First-principles data

compound	symmetry	system	functional	remark	result
monoclinic AlAuS3	Cc	-	DFT-PBEsol	-	lattice parameter a 5.464 Å; lattice parameter b 11.26 Å; unit-cell parameter c 6.774 Å; D_calc 5.476 g/cc; ⟨d_NN⟩ 2.354 Å; lattice parameter β (conventional cell) 111.3 °
Al2GaN3	-	film, in (010) orientation,, parent-cubic {110} orientation, thickness of about 14 Å, with replacement of the outermost aluminum by indium	revTPSS	-	ionization potential (IP) 4.46 eV
tetragonal CaHfO6PbTi	I-4	-	SevenNet-l3i5+D3(BJ) (machine-learned potential)	-	mean atomic volume 12.5 Å³ per atom
Mn2PAs	Pmc21	(010) surface, 11.8 Å film	DFT-PBEsol	-	⟨d_NN⟩ 2.272 Å; film thickness measured between the outermost atomic centers 10.63 Å; minimum nearest-neighbour distance 2.183 Å
monoclinic Be5O6Zn	Cm	neutral Be vacancy (V_Be) (site 5 of 5), 36-atom supercell, referenced to the pure elements	DFT-r2SCAN	-	E_f 8.76 eV
PdAu	R-3m	under -0.5% of biaxial strain in the (0001) plane ({111} on the underlying cubic axes)	DFT-PBEsol	-	lattice parameter a 2.818 Å; unit-cell parameter c 13.72 Å
orthorhombic Ge2O8SiSn	Imm2	B-on-Ge substitution (B_Ge) (site 2 of 2), with 25% boron	DFT-PBEsol	doubtful: the moment doesn't fit the electron count, so bands are partly filled on this k-mesh	total spin magnetic moment of the cell 0.832 Bohr magnetons; largest on-site spin moment 0.173 Bohr magnetons
tetragonal Al3CuLa(100) surface	I4mm	6.4 Å thick film	DFT-PBEsol	-	electron work function 3.86 eV
tetragonal GeHf2O8Si	I-4	neutral Hf vacancy (V_Hf) (site 1 of 2), 24 atoms per supercell	DFT-r2SCAN	-	total spin magnetic moment of the cell 4 Bohr magnetons; largest on-site spin moment 0.646 Bohr magnetons
monoclinic AlInN4ScY	Cm	-	DFT-PBE	-	relative permittivity ε_r (electronic contribution, averaged over directions) 6.461; isotropically averaged refractive index n(λ → ∞) 2.542
tetragonal Al2Bi2KLiO12Ta2	I4mm	-	DFT-PBE	-	heat of formation -2.34 eV per atom
hexagonal BrCo2P	P-6m2	-	PET-OMat-S (machine-learned potential)	-	mean atomic volume 14.4 Å³ per atom